Calculated properties

## Sb3AsS6 (space group Pmc21, #26)
rVV10 results
energy of formation: -0.35 eV per atom

## hafnium silicide (Hf5Si3) (space group P63/mcm, #193), Sn substituting for Si, substituted fraction x = 1/18
r2SCAN meta-GGA results
substitution energy: 1.27 eV

## NaAlI4 (sodium tetraiodoaluminate) (space group I-4, #82), (100) face, 10.7 Å thick film
r2SCAN meta-GGA results
ionization potential: 6.73 eV

## lead titanium tin oxide (Pb3Ti2SnO9) (space group Pmm2, #25), neutral Pb antisite on the Ti site, 30-atom simulation cell
r2SCAN meta-GGA results
calculated widest gap near the Fermi level: 2.393 eV
calculated gap between filled and empty levels: 2.393 eV

## Sc8SiAs3Te4 (space group R-3m, #166), neutral As vacancy, 32-atom simulation cell
HSE06 hybrid DFT results
density of states within about 0.4 eV of the Fermi level: 0.364 states/eV per atom

## cadmium zinc telluride (Cd2Zn5Te7) (space group R3m, #160)
HSE12 results
calculated widest gap near the Fermi level: 2.085 eV
calculated gap between filled and empty levels: 2.085 eV

## AlLuH5F (space group I4mm, #107)
r2SCAN meta-GGA results
mean electron mass: 0.70 electron masses

## Al4CdAs4Se (space group R3m, #160), (11-20) face, 8.1 Å thick film
DFT (PBEsol) results
calculated band gap: 1.29 eV

## Y-Ir-Pd compound Y4Ir2Pd (space group R-3m, #166)
PET-OMat-S (machine-learned potential) results
volume: 23.1 Å³ per atom

## niobium molybdenum aluminum carbide (Nb3Mo3Al2C4) (space group P3m1, #156), neutral Al interstitial, 48 atoms per supercell, pure elements as reference
r2SCAN meta-GGA results
remark: doubtful: the cells may differ in a second way, such as a distortion that only some of them made, so their differences needn't come from the stated change
defect formation energy: 2.27 eV

## Pd6Ba2GeAs (space group R-3m, #166)
BLYP results
density of states within about 0.4 eV of the Fermi level: 0.357 states/eV per atom

## Co-Zn-Ga compound Co3ZnGa2 (space group P4/mmm, #123), Fe substituting for Co (next to 8 Ga), substituted fraction x = 1/12
SOGGA results
remark: doubtful: it includes the strain energy of another functional's geometry
substitution energy: 0.45 eV

## RuNi4Al5 (space group C2/m), (110) surface, 7.7 Å film
HSE06 hybrid DFT results
calculated band gap: 0.00 eV

## Mg-Sc-Zn compound Mg2ScZn (space group P4mm, #99), (110) face, 17.8 Å thick film
DFT (PBEsol) results
density of states within about 0.2 eV of the Fermi level: 0.746 states/eV per atom

## L12 Rh3Nb, Na substituting for Nb, 25% Na doping
MS-B86bl results
density of states within about 0.4 eV of the Fermi level: 0.798 states/eV per atom

## Sr2NiPt3Si4 (space group P-4m2)
PBEsol+DMFT results
largest lasting moment of a d shell in the paramagnet: 0.097 μB
largest instantaneous moment of a d shell: 0.991 μB
mass enhancement of the quasiparticles: 1.079

## Nb-Co-Cu compound NbCo2Cu (space group Fm-3m, #225)
r2SCAN meta-GGA results
volume: 12.2 Å³ per atom

## orthorhombic cadmium metastannate
SevenNet-0 (machine-learned potential) results
energy of formation: -1.45 eV per atom

## barium gallium tin arsenide (Ba2GaSnAs) (space group P21/m, #11), (100) face, 15.0 Å thick film
HSE12s+SOC results
calculated smallest direct gap: 0.533 eV

## AuZn5 (space group P21/m), (010) surface, 12.0 Å film
HSE12s results
work function: 3.91 eV

## Pt-Cu compound Pt5Cu3 (space group R-3m, #166), Pd substituting for Pt (site 2 of 3), 5% Pd doping
r2SCAN+SOC results
density of states within about 0.4 eV of the Fermi level: 0.685 states/eV per atom

## MgLaNi2Si2 (space group P-3m1), neutral Si vacancy, 24-atom cell
DFT (PBEsol) results
density of states within about 0.4 eV of the Fermi level: 0.590 states/eV per atom

## D0c AlPt3, Pd substituting for Al, substituted fraction x = 1/8
r2SCAN+rVV10 results
substitution energy: 3.45 eV

## Zn2MgS2Te (space group Imm2, #44), (100) face, 8.0 Å thick film
HISS results
calculated band gap: 3.03 eV